First-principles data

r²SCAN+U gives trigonal Co3Fe2Cl12 (space group P-31m) a formation energy of -1.1 eV atom⁻¹.